SnSSe, sheet; LDA; theoretical smallest direct gap 1.299 eV
SrTiO3 (P4mm); LDA+U (remark: doubtful); hole mass (harmonic mean over directions) 1.148 m_e
CsRbCa2Y2Te6 (C2/m), 2 + 2 superlattice; MACE-MPA-0 (machine-learned potential); bulk modulus 16 GPa
WSTe, sheet, two layers, parallel, S over W; HSE06@PBE (remark: doubtful); electron affinity 2.74 eV